Calculated properties

| Compound | Symmetry | Case | Theory | Remark | Result |
|---|---|---|---|---|---|
| ordered GaTe0.5Se0.5 | P4mm | - | OFR2 | - | formation enthalpy -0.30 eV/atom |
| Sn6AuNi5 | R-3 | under biaxial strain of -2.25% in the (0001) plane | OFR2 | - | electronic density of states near the Fermi level (within about 0.4 eV) 0.477 states/eV per atom |
| NbTa5CN2 | P3m1 | - | PBEsol | doubtful | electronic density of states near the Fermi level (within about 0.2 eV) 0.366 states/eV per atom |
| ordered Ba0.5Ca0.5In0.25Ga0.75Al | I4mm | - | HSE06 | - | volume 26.4 Å3/atom |
| In5N3P2 | R-3m | - | HISS | - | theoretical bandgap energy 0.00 eV |
| Li2CsP | R-3m | - | HSE06 | - | theoretical smallest valence-to-conduction band gap at the same k-point 1.383 eV |
| CdPb3Te4 | Pmmm | under biaxial strain of -2% in the (001) plane | r²SCAN | - | lattice parameter along the a axis 4.437 Å; unit-cell parameter b 6.346 Å; lattice parameter c 9.188 Å; crystallographic density Dx 7.987 g/cm³; mean distance to the closest neighbouring atom 3.137 Å; shortest center-to-vertex distance in the Cd coordination polyhedron 3.076 Å |
| GaZr3 | Pm-3n | - | PBEsol | - | bulk modulus K 110 GPa |
| LaPt4Pd | P-6m2 | - | SG4 | - | lowest optical phonon frequency at Γ (imaginary shown as negative) 45.47 cm⁻¹ |
| gamma-SnCsBr3 | - | - | PBEsol | without LO-TO splitting | highest Γ-point phonon frequency 171 cm⁻¹ |
| Bi2Ni2LaMg | P-3m1 | - | HSE06 | without LO-TO splitting | highest Γ-point phonon frequency 230 cm⁻¹ |
| KAgC2 | P4/mmm | - | PBEsol | - | volume 23.5 Å3/atom |